Calculated properties

Compound & Symmetry & Case & Theory & Remark & Surface energy [J/m2] \\
\hline
RaCa$_2$As$_2$ (11$\bar{2}$0) & No. 164 & 9.7 Å thin film & DFT-HSE06 & - & 0.68 \\
ordered PbS$_{0.2}$Te$_{0.8}$ (010) & No. 12 & 6.7 Å thin film & DFT-r2SCAN & - & 0.48 \\
BaPt$_2$GeBi (100) & No. 11 & 4.8 Å thin film & PET-OMAD-S (machine-learned potential) & - & 0.52 \\
CsPbAs (010) & No. 160 & 15.3 Å thin film & r²SCAN+rVV10 & - & 0.43 \\
InAl$_2$P$_2$As (10$\bar{1}$0) & No. 186 & 10.4 Å thin film & DFT-PBEsol & - & 0.62 \\
RaCd$_2$Sb$_2$ (11$\bar{2}$0) & No. 164 & 12.0 Å thin film & DFT-PBEsol & - & 0.46 \\
Cs$_2$K$_2$CdP$_2$ (11$\bar{2}$0) & No. 166 & 14.4 Å thin film & SOGGA & doubtful: it includes the strain energy of another functional's geometry & 0.26 \\
MgLaAu2Zn2 & P-3m1 & (10-10) surface, 15.5 Å film & AM05 & doubtful: it includes the strain energy of another functional's geometry & 1.50 \\
YTlSSe & P63mc & (11-20) surface, 4.0 Å film & DFT-HSE06 & - & 0.43 \\
ζ′-Au$_5$Sn (10$\bar{1}$0) & - & 8.8 Å thin film & optPBE-vdW & doubtful: it includes the strain energy of another functional's geometry & 0.79 \\
Pb2HgS2I2 & C2/m & (010) surface, 11.1 Å film & HISS & doubtful: it includes the strain energy of another functional's geometry & 0.21 \\
CeNbO4 & C2/c & (010) surface, 16.8 Å film & SevenNet-l3i5 (machine-learned potential) & - & 0.94 \\
Sr2CuGe2O7 & P-421m & (100) surface, 4.1 Å film & r²SCAN+D3(BJ) & - & 1.03 \\
Hf6AuAs2 & P-62m & (10-10) surface, 12.8 Å film & DFT-PBEsol & - & 1.86 \\
tellurium (110) & No. 221 & 8.9 Å thin film & MS2 & doubtful: it includes the strain energy of another functional's geometry & 0.36 \\
yttrium disulfide (010) & No. 12 & 8.5 Å thin film & DFT-PBEsol & - & 0.75 \\
YbCr2Si2 & I4/mmm & (100) surface, 5.6 Å film & PBEsol+SOC & doubtful & 1.94 \\
Sr3RhN3 & P63/m & (0001) surface, 7.9 Å film & DFT-HSE06 & doubtful: it includes the strain energy of another functional's geometry & 0.79 \\
CsLiSeO$_4$ (110) & No. 216 & 11.5 Å thin film & DFT-HSE06 & - & 0.23 \\
CaRuGa$_2$ (11$\bar{2}$0) & No. 166 & 6.3 Å thin film & DFT-HSE06 & doubtful: it includes the strain energy of another functional's geometry & 1.33 \\
W$_3$GeSi$_5$ (110) & No. 107 & 4.6 Å thin film & N12 & doubtful: it includes the strain energy of another functional's geometry & 2.53 \\
IrAgCs2Cl6 & Fm-3m, no. 225 & (110) slab, 7.1 Å film & optB88-vdW & doubtful: it includes the strain energy of another functional's geometry & 0.40 \\
LaScAgGa (110) & No. 216 & 12.6 Å thin film & r²SCAN+SOC & - & 0.95 \\
K$_2$N$_2$Cl (010) & No. 12 & 6.3 Å thin film & PET-MAD-S 1.6 (machine-learned potential) & - & 0.31 \\
Sc2SiS & R-3m & (11-20) surface, 5.5 Å film & PET-OMat-S (machine-learned potential) & - & 1.31 \\
NaBeP & P4/nmm & (100) surface, 7.5 Å film & r²SCAN+D4 & - & 0.69 \\
TiRuO$_3$ (001) & No. 11 & 13.4 Å thin film & DFT-r2SCAN & - & 0.83 \\
Ni$_2$CuAl$_2$ (11$\bar{2}$0) & No. 156 & 7.9 Å thin film & r²SCAN+rVV10 & - & 1.94 \\
Ru$_2$Co (11$\bar{2}$0) & No. 187 & 6.6 Å thin film & DFT-HSE06 & doubtful: it includes the strain energy of another functional's geometry & 2.53 \\
Sc$_2$Ti$_2$Sn$_2$N (001) & No. 139 & 22.1 Å thin film & DFT (LDA) & doubtful: it includes the strain energy of another functional's geometry & 0.84 \\
ThNiSi (110) & No. 109 & 4.3 Å thin film & DFT (LDA) & doubtful: it includes the strain energy of another functional's geometry & 1.71 \\
Y$_5$GeTe$_4$ (001) & No. 87 & 6.0 Å thin film & DFT-r2SCAN & - & 0.47 \\